crystal; symmetry; system; theory; result
Ga2NSb; P3m1; on the lattice of Ga2NAs; PBE; "density of states within about 0.2 eV of the Fermi level 0.273 states/eV per atom; mean Fermi velocity 5.171 10⁵ m/s"
orthorhombic NbSe2F; Amm2; pressure: 2 GPa; PBEsol; volume 25.4 Å³/atom